Simulation summary

DFT (r2SCAN) run on tetragonal Zr2Hf5C7 in I4/mmm, No. 139 finished: formation enthalpy = -1.12 eV per atom
optB86b-vdW run on AlCu2Mn Heusler alloy in Fm-3m, No. 225 (remark: doubtful: it includes the strain energy of another functional's geometry) finished: formation enthalpy = -0.10 eV per atom
DFT-PBEsol run on BaSrMg12Zn8 in P-6m2 finished: formation enthalpy = -0.13 eV per atom
r2SCAN+SOC run on LaAu2ZnGa in I-4m2 finished: formation enthalpy = -0.70 eV per atom
SevenNet-0+D3(BJ) (machine-learned potential) run on monoclinic BiSc2SbTe6 in Pm, No. 6, ultrathin sheet, 1 ML finished: formation enthalpy = -0.63 eV per atom
DFT (r2SCAN) run on Ba6FeCoC8 in P-1 (remark: doubtful: it includes the strain energy of another functional's geometry) finished: formation enthalpy = -0.08 eV per atom
OFR2 run on ScZrNi2 in Fm-3m (remark: doubtful: it includes the strain energy of another functional's geometry) finished: formation enthalpy = -0.42 eV per atom
PET-OMat-S (machine-learned potential) run on orthorhombic Be2AsN3 in Cmc21, No. 36 finished: formation enthalpy = -0.59 eV per atom
r2SCAN+rVV10 run on monoclinic Al6Ni2AuPt3Zr4Hf2 in Cm, No. 8 finished: formation enthalpy = -0.90 eV per atom
DFT-PBEsol run on rhombohedral SnPb4S2Se3 in R-3m, No. 166 finished: formation enthalpy = -0.52 eV per atom
DFT-PBEsol run on triclinic Y5LaSb4As2 in P1, No. 1 finished: formation enthalpy = -1.31 eV per atom
vdW-DF2 run on orthorhombic Al6Ni3Co2Ru in Pmm2, No. 25 (remark: doubtful: it includes the strain energy of another functional's geometry) finished: formation enthalpy = -0.59 eV per atom
DFT-PBEsol run on Ru9Ir5 in P3m1 finished: formation enthalpy = -0.01 eV per atom
MS-B86bl run on tetragonal Fe4YSi2 in P42/mnm, No. 136 (remark: doubtful: it includes the strain energy of another functional's geometry) finished: formation enthalpy = -0.36 eV per atom
DFT (r2SCAN) run on monoclinic Ga2InTe2Se in Cm, No. 8, ultrathin sheet, 1 ML (remark: doubtful: it includes the strain energy of another functional's geometry) finished: formation enthalpy = -0.49 eV per atom
PBEsol+D3(BJ) run on Ga4Se3S in C2/m (remark: doubtful: it includes the strain energy of another functional's geometry) finished: formation enthalpy = -0.56 eV per atom
DFT-PBEsol run on monoclinic IrSbP in P21/c, No. 14 finished: formation enthalpy = -0.61 eV per atom
SevenNet-0 (machine-learned potential) run on MgZrRuRh in F-43m finished: formation enthalpy = -0.61 eV per atom
DFT (r2SCAN) run on orthorhombic CrMn4Ta in Amm2, No. 38 (remark: doubtful) finished: formation enthalpy = 0.04 eV per atom
DFT (LDA) run on ZrTiSe2Te2 in P2/m, sheet, 1 layer (remark: doubtful: it includes the strain energy of another functional's geometry) finished: formation enthalpy = -0.92 eV per atom
DFT-PBEsol run on CoCu7 in P21/m finished: formation enthalpy = 0.07 eV per atom
PET-OMat-S (machine-learned potential) run on LaYNi4Sn2 in P-6m2 finished: formation enthalpy = -0.51 eV per atom
r2SCAN+D4 run on Bi2In2Ga2Se9 in C2/m (remark: doubtful: it includes the strain energy of another functional's geometry) finished: formation enthalpy = -0.52 eV per atom
DFT-PBEsol run on monoclinic AgSbS3 in C2/m, No. 12 finished: formation enthalpy = -0.13 eV per atom